Computed values

Calculations on a nearest-neighbor N_{P}–P_{In} pair in ZB indium phosphide (charge +1, spin 1/2, about C3v symmetry, nucleus: In with 4 P at 2.55 to 2.56 Å, 4.43 Å from the atom with the most spin, mean of 3 alike) with HSE06 (remark: this charge is never the stable one; the isotropic part lacks core polarization) yield a smallest-magnitude principal component of the indium-115 hyperfine interaction of -6.97 MHz, a ¹¹⁵In A-tensor principal component (middle in magnitude) of -7.42 MHz and a largest-magnitude principal value of the ¹¹⁵In hyperfine tensor of -8.03 MHz.